Relaxed structures from a DFT study of interstitial O near the interface of amorphous ZrO2 on amorphous SiO2

They can include metastable forms and reference structures, such as a clean host or a free molecule. Learned potentials proposed many of the starting structures, and made any amorphous part.

A periodic cell (O151Si35Zr40, charge +1, net moment 1 μB), relaxed in r2SCAN:
226
Lattice="11 0 0 0 11 0 0 0 24.5741" pbc="T T T"
Si 8.03 2.381 0.213
O 7.087 3.756 0.202
Zr 3.269 10.752 0.249
O 0.751 8.661 0.409
O 1.26 3.259 0.516
O 7.055 1.264 0.934
Zr 4.373 7.59 0.906
O 9.345 2.829 1.074
Zr 10.737 4.687 1.1
O 8.872 5.79 1.091
O 6.297 8.033 1.249
Zr 10.777 10.275 1.225
O 1.558 0.279 1.322
O 9.049 8.7 1.407
Zr 7.3 10.078 1.522
O 3.955 0.844 1.892
O 9.113 0.178 2.021
O 3.355 9.207 1.952
Zr 2.262 2.166 2.1
O 0.577 6.02 2.346
O 4.195 3.3 2.438
O 3.462 6.662 2.488
Zr 7.838 4.941 2.605
Zr 5.699 1.921 2.656
O 5.86 10.785 2.921
O 7.429 2.983 2.993
O 0.244 9.102 2.959
O 0.29 1.748 3.07
Zr 9.308 1.945 3.181
O 9.771 4.228 3.153
Zr 1.752 7.687 3.263
O 1.783 3.753 3.359
O 5.939 5.363 3.378
O 7.657 9.234 3.388
Zr 9.417 8.296 3.524
Zr 3.842 4.951 3.647
Zr 3.709 10.463 3.56
O 8.272 6.522 3.845
O 2.665 1.141 4.046
Zr 0.255 5.103 4.382
O 8.312 0.63 4.476
O 5.528 1.684 4.635
O 2.17 6.041 4.646
O 10.944 7.171 4.63
O 2.752 8.826 4.575
Zr 6.736 10.234 4.912
Zr 1.131 2.115 5.042
Zr 6.604 6.29 5.196
O 9.901 2.499 5.3
O 4.722 10.271 5.255
O 3.804 3.83 5.388
O 6.192 8.28 5.404
O 4.567 6.273 5.521
O 9.345 9.02 5.477
O 0.271 0.29 5.577
O 1.18 3.978 5.832
O 7.299 4.487 5.818
O 10.01 5.358 6.127
Zr 9.261 0.498 6.285
Zr 4.436 2.057 6.264
Zr 4.276 8.39 6.27
Zr 10.059 7.421 6.538
Zr 2.742 5.246 6.605
O 2.353 1.59 6.73
Zr 8.843 3.734 6.688
O 7.387 10.746 6.798
O 7.994 6.992 6.862
Zr 1.197 10.36 7.094
O 3.047 9.772 7.224
O 0.696 8.339 7.319
O 8.458 1.916 7.513
O 4.93 0.527 7.566
O 5.724 2.851 7.638
O 3.267 7.002 7.585
O 1.111 5.673 7.904
O 10.265 10.568 7.88
O 5.212 8.708 8.045
O 0.052 3.017 8.13
O 3.23 3.817 8.08
Zr 6.755 0.994 8.432
O 8.606 4.487 8.707
O 5.743 5.67 8.67
Zr 7.75 6.412 8.692
Zr 1.849 2.313 8.75
O 1.682 0.257 8.912
O 9.76 6.798 9.045
Zr 1.721 7.382 8.998
Zr 3.857 10.561 9.048
Zr 10.748 4.687 9.196
Zr 4.933 3.873 9.27
Zr 4.839 7.481 9.573
O 8.236 10.923 9.583
O 3.745 1.758 9.677
O 3.147 8.73 9.668
O 6.979 7.806 9.854
Zr 10.221 10.464 9.9
O 5.775 10.817 9.855
O 6.557 2.76 10.064
O 0.468 8.744 10.051
O 3.279 6.215 10.196
O 1.321 3.536 10.438
O 0.771 6.05 10.42
O 10.81 1.027 10.9
Zr 7.178 9.663 10.887
O 9.83 3.882 10.965
O 6.17 5.322 11.076
O 9.194 9.095 11.09
O 3.914 3.842 11.207
Zr 7.846 3.862 11.174
Zr 10.367 7.437 11.158
O 5.114 8.585 11.352
O 3.705 10.799 11.507
Zr 4.04 1.849 11.725
Zr 2.376 5.245 11.72
O 8.64 6.16 11.751
Zr 0.074 2.612 12.003
O 6.284 4.888 12.323
Si 4.183 9.492 12.325
O 7.424 10.949 12.347
O 2.19 1.931 12.549
O 8.137 2.487 12.556
O 0.866 7.011 12.575
O 5.615 1.81 12.905
O 7.235 8.151 12.952
Si 7.148 1.309 13.141
O 2.945 8.781 13.091
Si 8.269 6.907 13.155
O 0.842 4.27 13.252
O 3.385 5.958 13.295
O 9.69 7.64 13.536
O 5.231 9.843 13.548
O 0.1 1.812 13.885
Si 1.645 1.407 14.024
Si 0.229 7.279 14.034
Si 6.223 8.711 14.152
O 1.819 10.841 14.161
O 7.736 5.94 14.314
Si 2.24 9.335 14.443
O 5.369 7.395 14.511
O 9.509 4.112 14.613
Si 4.321 6.141 14.588
O 7.466 1.036 14.706
Si 0.113 4.45 14.721
O 5.044 4.699 14.815
O 0.886 8.533 14.765
O 0.252 6.04 15.029
O 2.634 2.12 15.071
O 7.182 9.412 15.26
Si 8.303 4.862 15.401
O 3.224 9.258 15.71
Si 7.679 10.888 15.808
O 7.151 3.879 15.972
O 3.57 6.421 16.017
O 0.592 3.758 16.091
Si 5.533 3.926 16.152
O 4.901 2.443 16.299
O 9.206 10.914 16.373
Si 3.373 1.973 16.507
O 8.885 5.723 16.627
O 6.78 0.235 17.101
O 3.231 0.482 17.059
O 0.343 1.312 17.087
Si 3.381 9.901 17.179
Si 0.902 2.831 17.375
Si 4.331 6.229 17.443
O 4.957 4.723 17.454
Si 9.992 0.576 17.631
O 2.51 2.862 17.551
O 5.657 7.144 17.614
O 4.837 9.632 17.766
Si 8.99 5.734 18.23
O 2.398 9.176 18.231
Si 6.192 10.306 18.263
O 9.151 1.72 18.446
O 10.372 6.447 18.642
O 3.306 6.65 18.616
O 7.13 9.043 18.65
O 0.217 3.312 18.764
O 8.789 4.253 18.815
O 10.298 10.45 18.752
O 7.853 6.58 18.934
Si 6.593 7.528 18.874
Si 9.697 3.017 19.263
Si 2.663 7.983 19.303
O 5.982 0.204 19.578
O 1.262 7.616 19.929
Si 10.74 7.178 20.03
O 5.876 7.291 20.3
Si 9.852 10.118 20.278
O 9.875 8.507 20.403
O 3.606 8.48 20.543
O 8.381 10.684 20.655
Si 6.965 0.445 20.826
O 9.6 2.847 20.883
O 7.153 2.035 20.989
O 10.566 6.09 21.23
O 10.892 10.856 21.296
Si 4.705 7.601 21.356
Si 8.283 2.818 21.831
O 3.986 6.25 21.893
O 7.759 4.291 22.246
O 6.21 10.916 22.15
O 5.399 8.442 22.58
Si 0.424 0.316 22.745
O 0.999 1.851 22.743
O 1.139 7.503 22.684
Si 10.794 6.55 22.765
O 2.619 4.078 22.93
O 5.206 4.192 22.979
Si 3.877 5.128 23.075
O 1.722 10.277 23.093
O 9.534 7.433 23.229
Si 6.101 9.754 23.234
O 8.472 2.041 23.26
Si 6.689 4.637 23.42
Si 1.994 2.768 23.663
Si 1.624 8.67 23.651
O 10.985 5.354 23.834
O 6.758 6.181 23.801
O 10.418 0.029 23.954
O 7.526 9.425 23.95
O 3.192 8.635 24.065
O 3.111 1.75 24.259
O 3.88 5.925 24.479
O 5.257 10.266 24.538
Zr 8.122 7.449 24.551

A periodic cell (O151Si35Zr40, charge +2), relaxed in HSE06:
226
Lattice="11 0 0 0 11 0 0 0 24.5741" pbc="T T T"
Si 8.06 2.375 0.2
O 7.096 3.726 0.198
Zr 3.264 10.729 0.275
O 0.755 8.659 0.427
O 1.229 3.274 0.556
O 7.097 1.248 0.931
Zr 4.371 7.581 0.914
O 9.364 2.829 1.074
Zr 10.713 4.707 1.096
O 8.847 5.793 1.135
O 6.28 8.062 1.248
Zr 10.797 10.256 1.242
O 1.568 0.254 1.4
O 9.043 8.699 1.424
Zr 7.341 10.078 1.529
O 3.966 0.845 1.912
O 3.41 9.23 1.94
O 9.15 0.18 2.044
Zr 2.275 2.16 2.095
O 4.218 3.302 2.431
O 0.589 5.995 2.367
O 3.457 6.66 2.5
Zr 5.723 1.921 2.591
Zr 7.843 4.942 2.649
O 5.896 10.792 2.905
O 7.447 2.98 2.978
O 0.252 9.063 2.972
O 0.314 1.776 3.108
Zr 9.332 1.953 3.169
O 9.778 4.229 3.165
Zr 1.758 7.663 3.288
O 1.835 3.743 3.389
O 5.938 5.389 3.391
O 7.687 9.251 3.408
Zr 9.43 8.287 3.538
Zr 3.738 10.475 3.546
Zr 3.844 4.932 3.631
O 8.272 6.539 3.86
O 2.722 1.165 4.092
Zr 0.275 5.097 4.376
O 8.357 0.644 4.491
O 2.826 8.807 4.54
O 5.571 1.69 4.566
O 10.969 7.153 4.639
O 2.19 6.037 4.653
Zr 6.767 10.264 4.893
Zr 1.163 2.145 5.041
Zr 6.596 6.334 5.185
O 4.754 10.31 5.24
O 9.914 2.523 5.316
O 3.846 3.861 5.406
O 6.196 8.32 5.425
O 9.376 8.981 5.493
O 0.298 0.332 5.621
O 4.573 6.321 5.564
O 1.204 3.998 5.839
O 7.293 4.521 5.751
Zr 4.437 2.017 6.137
O 10.02 5.354 6.114
Zr 4.277 8.424 6.243
Zr 9.294 0.568 6.288
Zr 10.079 7.415 6.541
Zr 8.811 3.785 6.635
Zr 2.761 5.281 6.596
O 2.391 1.666 6.731
O 7.426 10.781 6.781
O 7.997 6.973 6.869
O 3.039 9.81 7.139
Zr 1.201 10.418 7.14
O 0.678 8.402 7.344
O 4.939 0.586 7.541
O 8.465 1.968 7.495
O 5.753 2.857 7.524
O 3.305 7.015 7.643
O 1.103 5.732 7.886
O 10.303 10.689 7.94
O 3.263 3.905 8.1
O 5.155 8.804 8.062
O 0.151 3.028 8.218
Zr 6.788 0.994 8.378
O 8.661 4.535 8.65
Zr 1.955 2.384 8.75
Zr 7.768 6.452 8.706
O 5.787 5.67 8.773
O 1.846 0.332 8.896
O 9.749 6.87 9.014
Zr 1.689 7.423 8.997
Zr 3.893 10.54 8.961
Zr 5.045 3.794 9.124
Zr 10.751 4.709 9.17
Zr 4.775 7.492 9.526
O 3.1 8.785 9.61
O 8.204 10.941 9.567
O 3.846 1.912 9.736
O 6.905 7.839 9.804
O 5.756 10.884 9.844
Zr 10.168 10.502 9.932
O 6.662 2.762 9.965
O 0.425 8.784 10.085
O 3.182 6.343 10.303
O 0.693 6.096 10.389
O 1.472 3.622 10.516
Zr 7.112 9.668 10.835
O 10.863 1.04 10.891
O 9.89 3.868 10.945
O 9.114 9.082 11.024
Zr 10.294 7.465 11.1
Zr 7.886 3.766 11.184
O 4.169 4.009 11.291
O 5.314 4.903 11.283
O 5.059 8.597 11.302
O 8.495 6.097 11.587
O 3.725 10.805 11.576
Zr 4.127 1.749 11.744
Zr 2.215 5.45 11.816
Zr 0.198 2.645 11.956
O 6.253 4.567 12.234
O 7.453 10.87 12.335
Si 4.171 9.455 12.351
O 8.192 2.405 12.52
O 0.858 7.006 12.544
O 2.318 2.012 12.575
O 5.681 1.719 12.89
O 7.171 8.065 12.908
Si 8.171 6.795 13.034
Si 7.217 1.228 13.135
O 2.914 8.765 13.092
O 0.803 4.328 13.257
O 9.635 7.518 13.347
O 3.341 5.967 13.366
O 5.232 9.768 13.561
O 0.176 1.863 13.826
Si 1.706 1.443 14.018
Si 0.154 7.282 13.979
O 1.841 10.868 14.073
O 7.736 5.835 14.223
Si 6.236 8.644 14.158
Si 2.159 9.353 14.409
O 5.378 7.347 14.565
O 0.746 8.605 14.632
O 7.552 0.971 14.687
O 9.509 4.079 14.695
Si 0.096 4.472 14.746
Si 4.298 6.12 14.655
O 4.985 4.666 14.864
O 0.186 6.081 15.01
O 2.659 2.1 15.114
O 7.243 9.355 15.212
Si 8.275 4.853 15.41
O 3.066 9.243 15.72
Si 7.746 10.818 15.792
O 7.125 3.876 15.983
O 0.657 3.812 16.093
O 3.56 6.415 16.081
Si 5.512 3.899 16.19
O 4.905 2.408 16.352
O 9.265 10.855 16.37
Si 3.375 1.946 16.561
O 8.799 5.791 16.607
O 0.339 1.35 17.04
O 6.839 0.169 17.068
O 3.195 0.456 17.096
Si 3.353 9.873 17.177
Si 0.91 2.852 17.372
O 4.942 4.689 17.494
Si 4.312 6.188 17.507
Si 10.022 0.58 17.614
O 2.511 2.85 17.583
O 4.857 9.621 17.632
O 5.626 7.106 17.692
Si 8.962 5.752 18.21
Si 6.187 10.274 18.22
O 2.442 9.14 18.276
O 9.151 1.716 18.399
O 10.345 6.455 18.633
O 0.203 3.317 18.75
O 8.782 4.245 18.726
O 3.284 6.594 18.677
O 7.089 9.012 18.675
O 10.372 10.496 18.762
Si 6.577 7.499 18.931
O 7.841 6.561 18.979
Si 9.675 3.019 19.219
Si 2.662 7.943 19.346
O 5.977 0.201 19.515
O 1.246 7.597 19.939
Si 10.718 7.185 20.023
Si 9.876 10.141 20.265
O 5.886 7.271 20.366
O 9.879 8.532 20.377
O 3.603 8.438 20.584
O 8.399 10.713 20.585
Si 6.96 0.419 20.77
O 9.549 2.857 20.835
O 7.117 2.003 21.002
O 10.525 6.119 21.238
O 10.886 10.852 21.333
Si 4.701 7.57 21.404
Si 8.255 2.803 21.81
O 3.978 6.22 21.928
O 6.226 10.822 22.072
O 7.724 4.268 22.234
O 5.383 8.4 22.642
O 1.105 7.521 22.696
Si 0.429 0.314 22.771
O 1.003 1.848 22.775
Si 10.759 6.573 22.771
O 2.612 4.068 22.982
O 5.195 4.171 23.019
Si 3.873 5.109 23.112
O 1.731 10.28 23.128
O 8.495 2.045 23.246
Si 6.089 9.743 23.226
O 9.5 7.443 23.255
Si 6.684 4.613 23.429
Si 1.969 2.773 23.71
Si 1.618 8.668 23.665
O 10.953 5.38 23.849
O 6.773 6.149 23.83
O 10.442 0.027 23.993
O 7.5 9.425 23.981
O 3.178 8.621 24.095
O 3.057 1.764 24.371
O 3.89 5.917 24.508
O 5.221 10.333 24.471
Zr 8.094 7.445 24.567

A periodic cell (O151Si35Zr40, charge +1, net moment 1 μB), relaxed in HSE06:
226
Lattice="11 0 0 0 11 0 0 0 24.5741" pbc="T T T"
Si 8.027 2.385 0.222
O 7.085 3.753 0.199
Zr 3.276 10.746 0.281
O 0.754 8.682 0.411
O 1.24 3.264 0.536
O 7.064 1.266 0.948
Zr 4.371 7.594 0.922
O 9.335 2.841 1.087
Zr 10.719 4.688 1.094
O 8.855 5.8 1.12
O 6.284 8.051 1.238
Zr 10.79 10.28 1.23
O 1.564 0.271 1.35
O 9.039 8.714 1.4
Zr 7.315 10.093 1.526
O 3.971 0.845 1.913
O 3.402 9.237 1.947
O 9.127 0.181 2.023
Zr 2.273 2.157 2.105
O 0.594 5.982 2.334
O 4.202 3.301 2.453
O 3.456 6.674 2.495
Zr 7.846 4.933 2.625
Zr 5.7 1.926 2.679
O 0.236 9.075 2.942
O 5.898 10.808 2.933
O 7.431 2.978 3.006
O 0.284 1.763 3.079
Zr 9.313 1.94 3.182
O 9.771 4.225 3.152
Zr 1.746 7.677 3.281
O 1.806 3.734 3.372
O 5.946 5.367 3.386
O 7.664 9.229 3.378
Zr 9.414 8.279 3.492
Zr 3.849 4.954 3.642
Zr 3.724 10.471 3.563
O 8.266 6.521 3.845
O 2.635 1.116 4.023
Zr 0.284 5.081 4.348
O 8.333 0.621 4.485
O 2.758 8.826 4.545
O 5.467 1.696 4.639
O 2.179 6.038 4.642
O 10.958 7.153 4.58
Zr 6.768 10.207 4.912
Zr 1.141 2.11 5.035
Zr 6.609 6.293 5.191
O 4.764 10.209 5.214
O 9.915 2.488 5.297
O 3.829 3.883 5.39
O 6.24 8.268 5.445
O 9.36 8.976 5.437
O 4.58 6.308 5.511
O 0.292 0.301 5.613
O 1.195 3.976 5.815
O 7.308 4.503 5.809
O 10.03 5.351 6.055
Zr 9.278 0.533 6.288
Zr 4.452 2.129 6.294
Zr 4.29 8.384 6.253
Zr 10.076 7.398 6.47
Zr 2.728 5.254 6.6
O 2.399 1.646 6.708
Zr 8.856 3.758 6.661
O 7.419 10.753 6.788
O 8.049 6.971 6.88
Zr 1.186 10.328 7.104
O 3.046 9.778 7.171
O 0.667 8.325 7.318
O 4.949 0.54 7.517
O 8.457 1.937 7.483
O 3.246 7.002 7.566
O 5.754 2.852 7.669
O 1.096 5.675 7.909
O 10.271 10.59 7.888
O 5.19 8.709 8.03
O 0.094 3.02 8.134
O 3.268 3.83 8.061
Zr 6.769 0.986 8.396
O 8.662 4.502 8.619
Zr 1.886 2.323 8.709
O 5.758 5.671 8.72
Zr 7.765 6.401 8.698
O 1.73 0.274 8.861
Zr 1.727 7.372 9.004
Zr 3.875 10.557 8.986
Zr 10.758 4.668 9.216
O 9.732 6.747 9.17
Zr 4.955 3.871 9.289
Zr 4.84 7.495 9.565
O 3.147 8.744 9.625
O 8.236 10.927 9.572
O 3.768 1.762 9.658
O 6.971 7.815 9.822
O 5.783 10.805 9.793
Zr 10.204 10.45 9.9
O 0.454 8.729 10.034
O 6.574 2.807 10.09
O 3.277 6.25 10.204
O 1.325 3.526 10.427
O 0.784 6.041 10.421
Zr 7.175 9.665 10.849
O 10.821 0.989 10.902
O 9.804 3.822 10.946
Zr 10.357 7.426 11.15
O 9.179 9.083 11.067
O 3.907 3.845 11.185
O 6.187 5.324 11.151
Zr 7.836 3.854 11.256
O 5.118 8.598 11.332
O 3.734 10.807 11.499
Zr 4.026 1.845 11.706
Zr 2.377 5.256 11.71
O 8.661 6.131 11.809
Zr 0.107 2.594 11.962
Si 4.199 9.501 12.319
O 7.387 10.942 12.31
O 6.285 4.904 12.378
O 2.197 1.917 12.546
O 8.072 2.474 12.598
O 0.867 7.01 12.559
O 5.569 1.776 12.903
O 7.241 8.135 12.961
Si 7.098 1.273 13.144
O 2.958 8.802 13.088
O 0.825 4.264 13.212
Si 8.291 6.912 13.189
O 3.374 5.945 13.288
O 9.708 7.669 13.526
O 5.244 9.824 13.548
O 0.099 1.829 13.848
Si 1.63 1.393 14.012
Si 0.239 7.272 14.018
O 1.748 10.821 14.131
Si 6.224 8.687 14.152
O 7.768 5.981 14.378
Si 2.238 9.343 14.436
O 5.358 7.378 14.5
O 9.486 4.097 14.584
Si 4.306 6.132 14.581
O 7.432 0.981 14.697
Si 0.091 4.432 14.679
O 5.018 4.691 14.818
O 0.92 8.494 14.775
O 0.227 6.019 14.991
O 2.621 2.069 15.075
O 7.177 9.377 15.272
Si 8.31 4.847 15.414
O 3.217 9.32 15.707
Si 7.664 10.855 15.814
O 0.578 3.745 16.047
O 7.131 3.886 15.968
O 3.553 6.423 16.005
Si 5.515 3.928 16.154
O 4.872 2.451 16.312
O 9.187 10.909 16.387
Si 3.347 1.974 16.52
O 8.942 5.635 16.657
O 6.765 0.212 17.099
O 3.196 0.503 17.117
O 0.313 1.328 17.076
Si 3.355 9.921 17.195
Si 0.871 2.846 17.351
O 4.947 4.735 17.449
Si 4.297 6.227 17.437
O 2.476 2.886 17.533
Si 9.974 0.59 17.633
O 5.596 7.169 17.63
O 4.805 9.66 17.791
O 2.379 9.156 18.221
Si 8.983 5.721 18.255
Si 6.169 10.316 18.277
O 9.134 1.738 18.439
O 3.256 6.623 18.601
O 0.184 3.338 18.732
O 10.348 6.454 18.676
O 7.082 9.045 18.685
O 10.303 10.483 18.765
O 8.761 4.268 18.896
O 7.82 6.591 18.868
Si 6.556 7.526 18.875
Si 9.683 3.022 19.273
Si 2.647 7.966 19.294
O 5.991 0.24 19.574
O 1.253 7.621 19.941
Si 10.731 7.195 20.051
O 5.875 7.25 20.31
Si 9.864 10.141 20.287
O 9.88 8.532 20.41
O 3.612 8.453 20.517
O 8.394 10.708 20.652
Si 6.974 0.456 20.824
O 9.611 2.823 20.892
O 7.157 2.04 21.011
O 10.552 6.119 21.256
O 10.906 10.864 21.313
Si 4.702 7.587 21.353
Si 8.297 2.813 21.844
O 3.977 6.249 21.908
O 6.221 10.902 22.133
O 7.778 4.286 22.254
O 5.389 8.447 22.566
O 1.132 7.518 22.702
Si 0.45 0.322 22.756
O 1.032 1.853 22.756
Si 10.784 6.574 22.788
O 2.637 4.079 22.973
O 5.221 4.202 22.972
Si 3.892 5.131 23.092
O 1.746 10.284 23.105
Si 6.092 9.754 23.225
O 8.482 2.043 23.275
O 9.528 7.451 23.259
Si 6.703 4.636 23.418
Si 1.997 2.775 23.699
Si 1.631 8.681 23.661
O 10.97 5.372 23.849
O 6.784 6.176 23.796
O 10.451 0.038 23.967
O 7.505 9.422 23.961
O 3.191 8.634 24.093
O 3.094 1.765 24.338
O 3.917 5.933 24.49
O 5.24 10.297 24.503
Zr 8.107 7.456 24.559

A periodic cell (O151Si35Zr40), relaxed in HSE06:
226
Lattice="11 0 0 0 11 0 0 0 24.5741" pbc="T T T"
O 7.028 3.657 0.105
Zr 8.018 7.393 0.116
Si 8.034 2.364 0.191
Zr 3.242 10.739 0.288
O 0.755 8.642 0.504
O 1.163 3.299 0.584
O 7.088 1.22 0.91
Zr 4.316 7.581 0.941
O 9.325 2.821 1.087
Zr 10.595 4.689 1.167
O 8.703 5.763 1.324
O 6.222 8.05 1.267
Zr 10.764 10.242 1.295
O 1.516 0.259 1.387
O 9.008 8.689 1.479
Zr 7.337 10.106 1.563
O 3.939 0.862 1.909
O 3.435 9.282 1.912
O 9.12 0.178 2.069
Zr 2.225 2.158 2.12
O 4.165 3.324 2.439
O 0.523 5.97 2.401
O 3.376 6.695 2.504
Zr 5.672 1.937 2.64
O 5.892 10.834 2.921
O 7.4 2.957 2.964
Zr 7.792 4.95 2.966
O 0.194 9.076 3.039
O 0.254 1.761 3.121
Zr 9.297 1.952 3.21
O 9.765 4.191 3.245
Zr 1.663 7.647 3.346
O 1.777 3.719 3.424
O 7.649 9.265 3.441
O 5.868 5.432 3.477
Zr 3.82 4.965 3.628
Zr 9.377 8.291 3.643
Zr 3.71 10.492 3.55
O 2.604 1.116 4.021
O 8.224 6.61 4.065
Zr 0.271 5.073 4.434
O 8.337 0.645 4.52
O 2.76 8.833 4.521
O 5.437 1.726 4.604
O 2.166 6.042 4.67
O 10.921 7.124 4.686
Zr 6.751 10.252 4.948
Zr 1.149 2.129 5.072
O 4.752 10.239 5.2
O 9.903 2.528 5.376
O 3.863 3.948 5.38
O 7.459 4.422 5.413
Zr 6.56 6.32 5.428
O 6.239 8.297 5.503
O 4.541 6.369 5.608
O 9.29 8.918 5.594
O 0.273 0.324 5.652
O 1.231 3.99 5.866
O 10.051 5.304 6.207
Zr 4.242 8.446 6.23
Zr 9.26 0.58 6.336
Zr 4.491 2.213 6.293
Zr 2.773 5.291 6.636
O 2.447 1.733 6.699
Zr 8.777 3.787 6.68
Zr 9.963 7.322 6.661
O 7.407 10.794 6.804
O 7.929 6.704 7.044
O 3 9.853 7.118
Zr 1.11 10.278 7.116
O 0.651 8.29 7.316
O 4.94 0.632 7.508
O 8.452 1.972 7.533
O 5.858 2.968 7.59
O 3.235 7.087 7.588
O 10.21 10.583 7.908
O 1.18 5.641 7.956
O 5.119 8.862 8.002
O 3.352 3.857 8.059
O 0.106 3.003 8.192
Zr 6.737 1.043 8.428
O 5.705 5.791 8.484
Zr 1.937 2.343 8.693
O 1.677 0.297 8.819
O 8.638 4.404 8.783
O 9.797 6.805 8.93
Zr 3.847 10.585 8.938
Zr 7.771 6.338 9.024
Zr 1.711 7.398 8.991
Zr 10.786 4.66 9.226
Zr 5.055 3.984 9.272
Zr 4.817 7.562 9.471
O 8.226 0.049 9.633
O 3.111 8.793 9.611
O 3.723 1.716 9.653
O 6.919 7.937 9.735
O 5.755 10.799 9.777
Zr 10.197 10.529 9.916
O 6.466 2.57 10.027
O 0.466 8.805 10.003
O 3.304 6.281 10.177
O 1.39 3.582 10.433
O 0.777 6.09 10.42
O 6.44 5.184 10.599
Zr 7.162 9.709 10.829
O 10.861 1.038 10.935
Zr 7.884 3.625 11.036
O 9.896 3.875 11.011
O 9.186 9.139 11.028
O 3.98 3.873 11.126
Zr 10.441 7.518 11.162
O 5.089 8.594 11.31
O 8.696 6.351 11.477
O 3.769 10.836 11.573
Zr 4.133 1.861 11.668
Zr 2.453 5.258 11.66
Zr 0.187 2.642 11.989
O 6.623 4.856 11.991
Si 4.207 9.49 12.333
O 7.364 10.864 12.377
O 8.177 2.355 12.517
O 2.308 1.99 12.553
O 0.922 7.068 12.562
O 5.642 1.78 12.919
O 7.231 8.098 12.875
Si 8.27 6.856 12.974
O 2.955 8.79 13.094
Si 7.161 1.248 13.151
O 0.886 4.311 13.25
O 3.45 5.947 13.242
O 9.699 7.597 13.407
O 5.246 9.758 13.582
O 0.203 1.853 13.864
Si 1.74 1.44 14.006
Si 0.226 7.301 13.991
O 7.852 5.857 14.149
Si 6.279 8.642 14.12
O 1.876 10.87 14.14
Si 2.227 9.351 14.426
Si 4.369 6.097 14.544
O 5.461 7.313 14.522
O 7.505 0.972 14.711
O 9.58 4.071 14.686
Si 0.168 4.474 14.718
O 0.835 8.59 14.711
O 5.048 4.638 14.775
O 0.24 6.077 15.002
O 2.698 2.119 15.096
O 7.269 9.336 15.208
Si 8.341 4.872 15.348
O 3.161 9.24 15.73
Si 7.727 10.807 15.791
O 7.176 3.905 15.928
O 3.594 6.392 15.959
O 0.708 3.824 16.09
Si 5.56 3.905 16.122
O 4.946 2.42 16.336
O 9.245 10.867 16.387
Si 3.413 1.955 16.535
O 8.835 5.799 16.577
O 0.351 1.355 17.033
O 6.804 0.113 17.072
O 3.23 0.464 17.08
Si 3.349 9.879 17.193
Si 0.94 2.853 17.356
O 4.974 4.715 17.41
Si 4.316 6.203 17.401
Si 10.035 0.587 17.609
O 2.543 2.839 17.578
O 5.615 7.136 17.634
O 4.805 9.613 17.777
Si 8.96 5.75 18.182
O 2.369 9.143 18.245
Si 6.177 10.257 18.263
O 9.171 1.718 18.408
O 3.261 6.606 18.553
O 0.23 3.317 18.738
O 8.802 4.24 18.696
O 10.322 6.459 18.66
O 7.068 8.989 18.724
O 10.409 10.509 18.759
O 7.803 6.527 18.93
Si 6.541 7.47 18.909
Si 9.701 3.028 19.211
Si 2.64 7.924 19.286
O 6.006 0.22 19.535
O 1.265 7.511 19.943
Si 10.718 7.17 20.054
O 5.831 7.183 20.326
Si 9.913 10.156 20.264
O 9.924 8.549 20.38
O 3.599 8.426 20.507
O 8.433 10.719 20.56
Si 7.003 0.427 20.779
O 9.576 2.888 20.828
O 7.159 2.009 20.995
O 10.463 6.139 21.285
O 10.898 10.871 21.347
Si 4.668 7.56 21.371
Si 8.285 2.821 21.812
O 3.898 6.251 21.934
O 6.299 10.823 22.084
O 7.71 4.277 22.199
O 5.371 8.419 22.569
O 1.004 7.535 22.748
Si 0.393 0.305 22.817
O 0.949 1.846 22.826
Si 10.65 6.592 22.833
O 5.154 4.199 22.938
O 2.558 4.081 23
Si 3.829 5.12 23.11
O 8.54 2.059 23.238
Si 6.082 9.732 23.219
O 1.693 10.268 23.166
O 9.393 7.457 23.315
Si 6.649 4.598 23.389
Si 1.577 8.657 23.716
Si 1.911 2.793 23.753
O 6.75 6.127 23.817
O 10.814 5.392 23.91
O 7.45 9.389 24.032
O 10.393 10.973 24.013
O 3.147 8.593 24.09
O 3.01 1.792 24.397
O 5.158 10.356 24.394
O 3.876 5.903 24.515
